formula, symmetry, case, theory, remark, result
(1 1 0)-oriented Heusler TiCo₂Ge surface, -, 6.1 Å film, PBEsol, -, work function 4.41 eV
(112̄0)-oriented BeZn₂Se₂Te surface, P3m1, 8.0 Å film, HSE06, -, mean nearest-neighbour (NN) spacing 2.332 Å; slab thickness between the outermost nuclei 6.399 Å; shortest interatomic contact 2.140 Å
tetragonal CaWO₄, -, "Rh on the W site, 12.5% Rh", r2SCAN, -, net magnetic moment of the simulation cell (spin only) 1 μ_B; largest single-site spin moment (m_max) 0.377 μ_B
Mo₃Zn₂N (molybdenum zinc nitride), P4₁32, "(0 0 1) slab, 6.7 Å film", r2SCAN, -, mean nearest-neighbour (NN) spacing 2.192 Å; slab thickness between the outermost nuclei 5.894 Å; shortest interatomic contact 1.953 Å
ScGa₃Al₂N₆ (scandium gallium aluminum nitride), R3, "neutral Ga interstitial, 48-atom cell, from the pure elements", SCAN+rVV10, doubtful: it includes the strain energy of another functional's geometry, E_f 7.54 eV
Pb8S4Se3Te, P-1, "neutral Se vacancy (site 2 of 2), 32-atom cell, from the pure elements", HSE06, doubtful: it includes the strain energy of another functional's geometry, E_f 2.54 eV
Mn₂Rh₃Sb (manganese rhodium antimonide), P3̄m1, -, PBEsol, -, shear sound speed (polycrystalline) 1.855 km s⁻¹; θD from the mean sound velocity 256.5 K
MgScCuZn, F-43m, "neutral Mg-on-Cu antisite, 32-atom cell, from the pure elements", PBEsol, -, E_f 0.59 eV